DFT results

| formula | space group | method | result | expt. |
|---|---|---|---|---|
| PaMnLiS4 | #74 | r²SCAN | density of states effective mass for electrons 7.5 m₀; conduction band effective density of states Nc at room temperature 5.2e+20 cm⁻³; energy distance to the next-lowest conduction band with the same spin orientation 0.00 eV; hole mass 1.6 m₀; density of states effective mass of holes 2.5 m₀; effective density of states in the valence band at room temperature 1e+20 cm⁻³ | - |
| XeNO3F | P21/c | r2SCAN+rVV10 | density of states effective mass for electrons 4.7 m₀; conduction band effective density of states Nc at room temperature 2.5e+20 cm⁻³; spacing of the two lowest CBs 0.00 eV; hole mass 10 m₀; density of states effective mass of holes 8.7 m₀; effective density of states in the valence band at room temperature 6.4e+20 cm⁻³ | - |
| MgRb2Se2 | #72 | r2SCAN+rVV10 | density of states effective mass for electrons 0.27 m₀; conduction band effective density of states Nc at room temperature 3.6e+18 cm⁻³; spacing of the two lowest CBs 1.58 eV; hole mass 1.9 m₀; density of states effective mass of holes 2.1 m₀; effective density of states in the valence band at room temperature 7.6e+19 cm⁻³ | - |
| InMn2KCl8 | #12 | r2SCAN+U+rVV10 | density of states effective mass for electrons 0.71 m₀; conduction band effective density of states Nc at room temperature 1.5e+19 cm⁻³; energy distance to the next-lowest conduction band with the same spin orientation 0.40 eV; hole mass 8.0 m₀; density of states effective mass of holes 6.6 m₀; effective density of states in the valence band at room temperature 4.3e+20 cm⁻³ | - |
| RhInBi2O6 | #14 | r²SCAN | density of states effective mass for electrons 1.2 m₀; conduction band effective density of states Nc at room temperature 3.3e+19 cm⁻³; spacing of the two lowest CBs 0.00 eV; hole mass 3.2 m₀; density of states effective mass of holes 9.1 m₀; effective density of states in the valence band at room temperature 6.9e+20 cm⁻³ | - |
| PbKSb | #186 | r2SCAN+rVV10 | density of states effective mass for electrons 0.96 m₀; conduction band effective density of states Nc at room temperature 2.4e+19 cm⁻³; spacing of the two lowest CBs 0.13 eV; hole mass 0.35 m₀; density of states effective mass of holes 1.2 m₀; effective density of states in the valence band at room temperature 3.1e+19 cm⁻³ | - |
| epsilon-GaTe | P-6m2 | r2SCAN+rVV10 | density of states effective mass for electrons 1.4 m₀; conduction band effective density of states Nc at room temperature 4.2e+19 cm⁻³; spacing of the two lowest CBs 0.05 eV; hole mass 0.28 m₀; density of states effective mass of holes 0.44 m₀; effective density of states in the valence band at room temperature 7.3e+18 cm⁻³ | GaTe (monoclinic, C2/m): hole mass = 1.34 m_e |
| C8H16MnN6O8 | P21/c | r2SCAN+rVV10 | density of states effective mass for electrons 12 m₀; conduction band effective density of states Nc at room temperature 1e+21 cm⁻³; energy distance to the next-lowest conduction band with the same spin orientation 0.00 eV; energy separation to the opposite-spin conduction band minimum 0.33 eV; density of states effective mass of holes 17 m₀; effective density of states in the valence band at room temperature 1.8e+21 cm⁻³ | - |
| AuLiRb2H4 | #70 | r²SCAN | density of states effective mass for electrons 0.71 m₀; conduction band effective density of states Nc at room temperature 1.5e+19 cm⁻³; spacing of the two lowest CBs 0.93 eV; hole mass 2.4 m₀; density of states effective mass of holes 4.1 m₀; effective density of states in the valence band at room temperature 2.1e+20 cm⁻³ | - |
| Ba2GeP2 | #14 | r2SCAN+rVV10 | density of states effective mass for electrons 1.0 m₀; conduction band effective density of states Nc at room temperature 2.6e+19 cm⁻³; spacing of the two lowest CBs 0.20 eV; hole mass 1.1 m₀; density of states effective mass of holes 1.2 m₀; effective density of states in the valence band at room temperature 3.3e+19 cm⁻³ | - |
| SrTlO2Br | #11 | r2SCAN+rVV10 | density of states effective mass for electrons 0.57 m₀; conduction band effective density of states Nc at room temperature 1.1e+19 cm⁻³; spacing of the two lowest CBs 1.44 eV; hole mass 4.1 m₀; density of states effective mass of holes 8.6 m₀; effective density of states in the valence band at room temperature 6.3e+20 cm⁻³ | - |
| C4H12CoN2O6S2 | P21/c | r2SCAN+rVV10 | density of states effective mass for electrons 17 m₀; conduction band effective density of states Nc at room temperature 1.8e+21 cm⁻³; energy distance to the next-lowest conduction band with the same spin orientation 0.97 eV; hole mass 19 m₀; density of states effective mass of holes 12 m₀; effective density of states in the valence band at room temperature 1.1e+21 cm⁻³ | - |
| AgLiI2 | #156 | r2SCAN+rVV10 | density of states effective mass for electrons 0.26 m₀; conduction band effective density of states Nc at room temperature 3.4e+18 cm⁻³; spacing of the two lowest CBs 1.89 eV; hole mass 1.2 m₀; density of states effective mass of holes 2.4 m₀; effective density of states in the valence band at room temperature 9.1e+19 cm⁻³ | - |
| GaPb2LiBr6 | #146 | r2SCAN+rVV10 | density of states effective mass for electrons 3.4 m₀; conduction band effective density of states Nc at room temperature 1.5e+20 cm⁻³; spacing of the two lowest CBs 0.05 eV; hole mass 2.5 m₀; density of states effective mass of holes 3.3 m₀; effective density of states in the valence band at room temperature 1.5e+20 cm⁻³ | - |
| PaPb2Cs3Te6 | #12 | r2SCAN+rVV10 | density of states effective mass for electrons 22 m₀; conduction band effective density of states Nc at room temperature 2.6e+21 cm⁻³; spacing of the two lowest CBs 0.09 eV; hole mass 1.0 m₀; density of states effective mass of holes 2.2 m₀; effective density of states in the valence band at room temperature 8.4e+19 cm⁻³ | - |
| hexagonal CdS | - | r2SCAN+rVV10 | density of states effective mass for electrons 0.16 m₀; conduction band effective density of states Nc at room temperature 1.6e+18 cm⁻³; spacing of the two lowest CBs 1.50 eV; hole mass 1.2 m₀; density of states effective mass of holes 1.9 m₀; effective density of states in the valence band at room temperature 6.7e+19 cm⁻³ | hole mass = 0.8 m_e (density-of-states) |